Simulation summary

Compound	Space group	System	Theory	Remark	Pair binding energy (positive when binding is favorable) [eV]
Ir	Fm-3m, cubic	O-S pair (both atoms off-center substitutionals on Ir sites), 108-site supercell, r = 3.86 Å, lattice-site spacing 3.85 Å, no neighbours of the host in common, O with 3 Ir neighbours, S with 4 Ir neighbours	r2SCAN meta-GGA	this method missed its lab check on indium's pairs in Cu and Ag; may include binding to the vacancies beside the guests	0.186
Mo	Im-3m, cubic	F_Mo–H_i pair (with F off-center), 108-site supercell, F–H distance 2.37 Å, no shared host neighbors, F coordinated by 5 Mo and H by 3 Mo	PBEsol on rescaled r2SCAN geometries	not checked against measurements; may include binding to the vacancy beside F; the interaction reaches far, so further shells and periodic images may matter	0.994
Ru	P6_3/mmc, hexagonal	Cu_Ru–S_Ru defect pair, cell with 96 lattice sites, actual separation 2.36 Å, nominal site separation 2.71 Å, 4 mutual host neighbours	PBEsol on rescaled r2SCAN geometries	the same calculation in r2SCAN missed its lab check on indium's pairs in Cu and Ag	0.090